| crystal | space group | case | method | remark | result |
|---|---|---|---|---|---|
| cyclo[C(CH$_3$)(SiCl$_2$)CHCHCHCH]* + * → cyclo[C(CH$_3$)(SiCl)CHCHCHCH]* + Cl* on Si-terminated ZrSi$_2$(021), Miller indices referred to axes with c < a < b | - | - | rev-vdW-DF2 | - | length of the breaking Si-Cl bond in the transition state 2.70 Å; magnitude of the imaginary frequency at the transition state in the rigid-slab approximation 77 1/cm; net Bader charge on the adsorbate in the activated complex -1.75 e; ΔZPE‡ (forward) -0.02 eV |
| a-In-Zn-O (cation ratio In:Zn = 1:3) | - | O atom (bonded to 4 Zn; 2.99 Å from the defect) at an O vacancy (charge +2; the missing O was bonded to 1 In and 4 Zn; nearest metals Zn at 2.0 Å, Zn at 2.1 Å, Zn at 2.3 Å, In at 2.4 Å and Zn at 3.0 Å) | r²SCAN | not checked against measurements; a learned potential made the glass; includes a lasting rearrangement of the glass; without the cell's charged background, about 0.2 eV higher per unit of positive charge; with the core hole its sign may differ | initial-state O 1s core-level binding energy shift relative to the O average in the defect-free film 0.24 eV; initial-state chemical shift of the O 1s XPS binding energy from the same atom's defect-free value -0.16 eV |
| a-In-Ga-O (cation ratio In:Ga = 2:1) | - | O atom (bonded to 1 In and 2 Ga at 1.84 to 2.20 Å), no defects, quench #6 | r2SCAN with semicore states | such values missed their lab check; a learned potential made the glass | C_Q(¹⁷O) 5.56 MHz |
| Al3V | I4/mmm | interstitial C next to a vacancy of V, D022 structure | r²SCAN | not checked against measurements; probably only metastable against splitting into two defects | ΔE$_f$ relative to the most stable C site (Al-rich limit set by E$_f$ = 0 for a native defect) 0.47 eV; ΔE$_f$ relative to the most stable C site (V-rich limit set by E$_f$ = 0 for a native defect) 2.87 eV; ΔE$_f$ relative to the most stable C site (midpoint chemical potentials) 1.67 eV |